Calculated properties

Crystal  Symmetry  System  Theory  Remark  Volume [Å³ per atom]
ordered Sn₀.₅Ge₂.₅C  Cmm2, orthorhombic  P = 8 GPa  HSE06  doubtful: the cell's symmetry or starting geometry may have kept it from a lower structure  17
ordered Cd₀.₇₅Hg₀.₂₅O  Pm3̄m, cubic  -  HSE06  -  13
PbAlCa₆O₂  Fm3̄m, cubic  -  LDA  -  21
Au₃BaSi  I4mm, tetragonal  -  PET-MAD-S 1.6 (machine-learned potential)  -  23
TiCu₂Ag₂Te₄  I4̄2m, tetragonal  (001) in-plane biaxial strain of +1.5%  PBEsol  -  26
ZrSnSi₂O₇  C2, monoclinic  -  r²SCAN  -  13
ordered Ta₁.₅Nb₀.₅W  P4/mmm, tetragonal  -  HSE06  -  17
Sc₂O₂Te  P3̄m1, trigonal  -  PET-OMAD-S (machine-learned potential)  -  16
LaPdGeO  P4/nmm  -  PBEsol  -  18
Al₃InAs₂Sb₂  R3m, rhombohedral  P = 6 GPa  LDA  -  25
RuMgAs  P4/nmm, tetragonal  -  LDA  -  17
Ca₃SeC₃  P6̄m2, hexagonal  -  B3LYP  -  20
VMgGe  P4/nmm, tetragonal  -  PBEsol  -  16
ScAlSi  I4/mmm  -  SG4  -  17
InGa3Al2N6  Pmm2  -  PBEsol  -  12
Pb4ZnS3Se2  R3m  -  MS-B86bl  -  26
CdGe₂ZnO₄  Pm, monoclinic  -  LDA  doubtful: it relaxed to a cell whose proportions differ from the given one's by over 8%  13
Mg3CdSSeTe2  Cm  -  PBEsol  -  29
CaRuCoSi2  I-4m2  -  PBEsol  -  16
In2AlP2As  P3m1  -4.5% biaxial strain in the (0001) plane  PBEsol  -  23
CaLaZnNbO6  P1  -  HSE06  -  12
In₃PAsSb  Cm, monoclinic  -  optPBE-vdW  -  31
Bi₂Mg₂Sr  I4/mmm, tetragonal  (001) in-plane biaxial strain of -2%  SevenNet-l3i5+D3(BJ) (machine-learned potential)  -  30
Lu₃MgO  Pmmm, orthorhombic  -  r²SCAN  -  21
Ti₂CN₄  P3̄m1, trigonal  -  PET-MAD-S 1.6 (machine-learned potential)  -  11
Sn₂Cu  C2/m, monoclinic  -  PET-MAD-S 1.6 (machine-learned potential)  -  21
La2Ru4SiGe3N2  Amm2  -  BEEF-vdW  -  18
Ca2MgS3  P-3m1  -  LDA  -  20
AlGa₄In₂N₇  Imm2, orthorhombic  -  PET-OMAD-S+D3(BJ) (machine-learned potential)  -  12
CaBe2PAs  I4mm  -  HSE06  -  16
AlGa₄N₄As  I4̄m2, tetragonal  P = 10 GPa  HSE06  -  12
Bi₄S₄Br₂ICl  Fmm2, orthorhombic  -  r2SCAN+D3(BJ)  -  32